Computed values

Task: estimate the r2SCAN meta-GGA result for an extra La atom in amorphous Ta50C25N25 (relaxed from the largest voids, mean over sites) (remark: a learned potential made the glass).
Answer: Bader charge of La (at rest) 1.44 e, Bader volume of La (at rest) 18.0 Å³, magnetic moment of La (at rest) 0 μB and distance from La to its nearest atom (at rest) 2.35 Å

Task: estimate the r2SCAN meta-GGA result for La at a substitutional site (La_W) in W (Pm-3n) (most favorable crystallographically distinct site).
Answer: Bader charge of La 0.63 e, magnetic moment of La 0 μB, relaxation volume 10.3 Å³ and shortest La-W distance 2.61 Å

Task: estimate the r2SCAN meta-GGA result for La on W's site in WN (Pm-3m).
Answer: Bader charge of La 1.40 e, magnetic moment of La 0 μB, relaxation volume 14.1 Å³ and shortest La-N distance 2.28 Å

Task: estimate the r2SCAN meta-GGA result for the Ge–Y complex (Ge_La–Y_La) in hexagonal La₂O₃ (net charge -3 e).
Answer: Bader charge of La (one atom 4.5 Å from the defect's centre) 2.07 e, Bader charge of La (one atom 4.6 Å from the defect's centre) 2.07 e, Bader charge of La (one atom 4.9 Å from the defect's centre) 2.03 e, Bader charge of O (one atom 4.9 Å from the defect's centre) -1.42 e and Bader charge of La (one atom 5.0 Å from the defect's centre) 2.03 e